First-principles data

Crystal & Case & Method & Remark & C_Q (e²qQ/h) of ¹⁷O [MHz] & EFG tensor asymmetry \\
\hline
amorphous InGaZnO4 (cooled at 270 K/ps) & O atom (bonded to 1 Ga and 2 Zn; 3.60 Å from the defect) at an O vacancy (charge +2; the missing O was bonded to 1 In, 1 Ga and 2 Zn; nearest metals Ga at 2.2 Å, In at 2.4 Å, Zn at 2.7 Å, Zn at 2.9 Å and Ga at 3.3 Å) & r2SCAN & such values missed their lab check; a learned potential made the glass & 5.15 & 0.10 \\